First-principles data

compound	system	functional	force pulling the Ga back (at 224.17 fs) [eV/Å]
GaAs(100)-(2×2), ending in As-S pairs	recoil ejection of Ga from the surface, kick along the outward normal to the Ga atom, which has 3 Ga-As and 1 Ga-S bonds to the surface and lies 1.50 Å below the highest atom, 1.28 nm² cell at 0 K, one trajectory after a recoil of 9.38 eV	r2SCAN molecular dynamics	0.18